Calculated properties

ThOHCl (R-3m), sheet, 2 layers by rVV10 → E_vac − E_VBM 7.87 eV
(100)-oriented HgCdSSe surface (Pmn2_1), 6.3 Å thick by HSE06 → E_vac − E_VBM 6.34 eV
(100)-oriented Pb6MgS7 surface (C2/m), 12.9 Å thick by HSEsol → E_vac − E_VBM 4.91 eV
(100)-oriented Zn2Hg2MgSe5 surface (I-4m2), 4.2 Å thick by HISS → E_vac − E_VBM 6.39 eV
Sn3S2Se4, neutral Sn-on-Se antisite (site 2 of 2) in a sheet, periodic cell with 27 atoms by LAK (remark: doubtful) → E_vac − E_VBM 5.35 eV
(100)-oriented zircon-type holmium orthovanadate surface, 3.6 Å thick by GGA-PBEsol → E_vac − E_VBM 6.23 eV
LiAs (lithium monoarsenide) (P2_1/c), (100) slab, 10.2 Å thick by LDA → E_vac − E_VBM 3.87 eV
In2B2PAs3 (Cm), (010) surface, 5.6 Å film by r2SCAN+D3(BJ)-ATM → E_vac − E_VBM 5.15 eV
CoPS (P21/c), (001) surface, 13.3 Å film by LDA → E_vac − E_VBM 5.11 eV
YFBr2 (P6_3/mmc), ultrathin sheet, 3 ML by HSE12s → E_vac − E_VBM 8.50 eV
(100)-oriented Cu2CaGeSe4 surface (I-42m), 9.1 Å thick by HSE12s → E_vac − E_VBM 5.64 eV
PtSnS2Se2 (Cm), ultrathin sheet, 2 ML by LDA (remark: doubtful) → E_vac − E_VBM 5.32 eV